Al(hfac)(CH3)2 adsorbed on Al/Cu-terminated η2-CuAl(001) (axes b < c < a) (hfac: hexafluoroacetylacetonate) was studied in optB88-vdW//rev-vdW-DF2 (remark: the same calculation in rev-vdW-DF2 missed its lab check), where its binding energy to the surface (negative if bound) equals -3.06 eV and its formation energy w.r.t. Al(s) + CH4(g) + H2O(g) + HF(g) + H2(g) equals 5.60 eV.
Within optB88-vdW//rev-vdW-DF2, cyclo[CH2CH2CH2CH2CH2] adsorbed on Co/Si-terminated CoSi2(110) (remark: the same calculation in rev-vdW-DF2 missed its lab check) is found to have a binding energy to the surface (negative if bound) of -0.60 eV and an E_f (vs. CH4(g), H2(g)) of 2.88 eV.
Within optB88-vdW//rev-vdW-DF2, Rh(100) with adsorbed Al(CH3)2Cl (remark: the same calculation in rev-vdW-DF2 missed its lab check; some starts fell apart, so it may be short-lived) is found to have a binding energy to the surface (negative if bound) of -2.15 eV and an E_form using solid Al and CH4, HCl and H2 gases as references of -2.22 eV.
I* on Si-terminated Mo3Si(110) with PF3* preadsorbed at a coverage of 3.7 nm⁻² (simulation cell of 1.35 nm² in the surface plane) was studied in RPBE//rev-vdW-DF2 (remark: the same calculation in rev-vdW-DF2 missed its lab check on clean surfaces), where its binding energy to the surface (negative if bound) equals -1.64 eV and its shift in adsorption energy vs. the clean surface (positive if weaker) equals 0.38 eV.
Si2Cl6 adsorbed on hydroxylated monoclinic HfO2(-111), with 2.3 terminal OH, 2.3 bridging OH and 2.3 H2O per nm² (molecularly adsorbed at 0.76 per nm²) was studied in RPBE-D3//r2SCAN+rVV10 (remark: not checked against measurements; at best metastable, as a reacted form is lower in r2SCAN+rVV10; a bond of the surface opens), where its ΔE_ads (negative means binding) equals -1.00 eV.
Within ωB97M-V//r2SCAN+rVV10, EtSH adsorbed on β-Si3N4(0001) with 6.0 Cl and 6.0 NH per nm² (molecularly adsorbed at 0.67 per nm²) (remark: not checked against measurements) is found to have a ΔE_ads (negative means binding) of -0.31 eV.
Ir(MeCp)(cod) adsorbed on Ir(111) precovered with 3.7 N per nm² (1.61 nm² cell, cod: 1,5-cyclooctadiene) was studied in r2SCAN+rVV10//rev-vdW-DF2 (remark: the same calculation in rev-vdW-DF2 missed its lab check on clean surfaces), where its binding energy to the surface (negative if bound) equals -1.63 eV and its shift in adsorption energy vs. the clean surface (positive if weaker) equals 0.01 eV.
Within r2SCAN+rVV10//rev-vdW-DF2, Cl adatom on Si-terminated NiSi2(111) at an Cl precoverage of 8.7 nm⁻² (simulation cell of 1.15 nm² in the surface plane) (remark: the same calculation in rev-vdW-DF2 missed its lab check on clean surfaces; the surface itself rearranges; the layer rearranges into a higher form than its reference, and a lower one may exist) is found to have a binding energy to the surface (negative if bound) of -2.25 eV and a shift in adsorption energy vs. the clean surface (positive if weaker) of 1.42 eV.
Within optB88-vdW//rev-vdW-DF2, Zn(C2H5)2 adsorbed on Ru(0001) precovered with 15.7 Zn per nm² (1.02 nm² cell) (remark: the same calculation in rev-vdW-DF2 missed its lab check on clean surfaces) is found to have a binding energy to the surface (negative if bound) of -0.59 eV.
Within HSE06-D3//r2SCAN+rVV10, SiMe3(NHSiMe3) adsorbed on fluorinated rutile TiO2(110), with 5.2 terminal F and 5.2 bridging F per nm² (coverage 0.87 per nm², intact) (remark: not checked against measurements; its spin isn't that in which it was relaxed; the program warned about an electronic state; the gap nearly closes, so it's sensitive to the cell and method; depends on the slab's thickness; the surface is metastable, as it has a lower form; at best metastable, as a reacted form is lower in r2SCAN+rVV10) is found to have a ΔE_ads (negative means binding) of -0.70 eV.
CH3CH(CH3)NCCH2 adsorbed on Ni/Si-terminated NiSi(010) (axes b < a < c) was studied in rev-vdW-DF2 (remark: this method missed its lab check), where its binding energy to the surface (negative if bound) equals -2.90 eV and its E_f [CH4(g)/NH3(g)/H2(g) reference] equals 3.26 eV.
HCOOH adsorbed on hydroxylated bixbyite In2O3(111) with 3.4 × 10¹⁴ bridging OH per cm² (molecularly adsorbed at 0.56 per nm²) was studied in r2SCAN+rVV10 (remark: not checked against measurements; at best metastable, as a reacted form is lower in r2SCAN+rVV10), where its ΔE_ads (negative means binding) equals -1.24 eV.
Within r2SCAN+rVV10, CF2 adsorbed on bare amorphous Al2O3 (coverage 0.90 per nm², intact) (remark: not checked against measurements; one small patch, and a learned potential made the glass; at best metastable, as a reacted form is lower in r2SCAN+rVV10) is found to have a ΔE_ads (negative means binding) of -1.70 eV.
Within rev-vdW-DF2//r2SCAN+rVV10, Hf(NMe2)4 adsorbed on GaN(10-10), with one NH2 on each top Ga and one H on each top N (molecularly adsorbed at 1.01 per nm²) (remark: not checked against measurements) is found to have a ΔE_ads (negative means binding) of -0.92 eV.
Within rev-vdW-DF2//r2SCAN+rVV10, ZrCp(NMe2)3 adsorbed on Ge(100)-(2×1), with one H on each dimer atom (molecularly adsorbed at 0.78 per nm²) (remark: not checked against measurements; at best metastable, as a reacted form is lower in r2SCAN+rVV10) is found to have a ΔE_ads (negative means binding) of -0.61 eV.
Within RPBE-D3//r2SCAN+rVV10, atomic N adsorbed on bare Si(111), with adatoms and rest atoms (2×2) (coverage 0.65 per nm²) (remark: the same calculation in r2SCAN+rVV10 missed its lab check) is found to have a ΔE_ads (negative means binding) of -5.06 eV and an adsorption energy relative to ½ N2 of 0.00 eV.
MoBr4 adsorbed on Mo(110) already carrying 10.7 CO adsorbates per square nanometre (simulation cell of 1.12 nm² in the surface plane) was studied in r2SCAN+rVV10//rev-vdW-DF2 (remark: the same calculation in rev-vdW-DF2 missed its lab check on clean surfaces; it may split as it lands; a ligand has nearly left the adsorbed molecule), where its binding energy to the surface (negative if bound) equals -1.79 eV.
Within HSE06-D3//r2SCAN+rVV10, aniline adsorbed on 4H-SiC(000-1), with one H on each top C atom (molecularly adsorbed at 1.02 per nm²) (remark: not checked against measurements) is found to have a ΔE_ads (negative means binding) of -0.64 eV.
HNMe2 adsorbed on α-quartz SiO2(0001) with 9.7 F per nm² (coverage 0.70 per nm², intact) was studied in r2SCAN+rVV10 (remark: not checked against measurements), where its ΔE_ads (negative means binding) equals -0.94 eV.
Within r2SCAN+rVV10//rev-vdW-DF2, Br/Al3Ta(110) (adatom, Al-terminated surface, preadsorbed Ta at 17.9 nm⁻²) (simulation cell of 1.4 nm² in the surface plane) (remark: the same calculation in rev-vdW-DF2 missed its lab check on clean surfaces) is found to have a binding energy to the surface (negative if bound) of -5.04 eV and a shift in adsorption energy vs. the clean surface (positive if weaker) of -1.58 eV.
AlI3 on Al/Ni-terminated NiAl(110) with preadsorbed acac (2.4 nm⁻²) (1.64 nm² cell, acac: acetylacetonate) was studied in optB88-vdW//rev-vdW-DF2 (remark: the same calculation in rev-vdW-DF2 missed its lab check on clean surfaces; it may split as it lands), where its binding energy to the surface (negative if bound) equals -1.60 eV.
Within r2SCAN+rVV10, Hf(NMe2)4 adsorbed on bare GaP(110) (coverage 0.80 per nm², intact) (remark: this method missed its lab check) is found to have a ΔE_ads (negative means binding) of -2.41 eV.
AlH3(N(CH3)3) adsorbed on Al/Rh-terminated RhAl(110) precovered with 5.9 Cl per nm² (simulation cell of 1.01 nm² in the surface plane) was studied in RPBE//rev-vdW-DF2 (remark: the same calculation in rev-vdW-DF2 missed its lab check on clean surfaces; the layer rearranges into a higher form than its reference, and a lower one may exist), where its binding energy to the surface (negative if bound) equals -1.59 eV.